Simulation summary

r2SCAN+rVV10 run on Ta(NMe2)5 adsorbed on hydroxylated wurtzite ZnO(0001), with 5.6 bridging OH per nm², coverage 0.92 per nm², intact (remark: the slab has an unscreened polarization field; a bond of the surface opens) finished: length of the shortest adsorbate-to-surface N-Zn bond = 2.06 Å, length of the shortest adsorbate-to-surface Ta-O bond = 2.05 Å, largest Ta-N bond length change upon adsorption = 0.324 Å, largest C-N bond length change upon adsorption = 0.027 Å, largest C-H bond length change upon adsorption = -0.018 Å